Formula & Symmetry & Case & Theory & γ$_{surf}$ [J m⁻²] \\
\hline
Cs$_{2}$TeO$_{2}$F$_{4}$ & C2/m, monoclinic & (010) surface, slab thickness = 9.4 Å & SevenNet-l3i5 (machine-learned potential) & 0.17 \\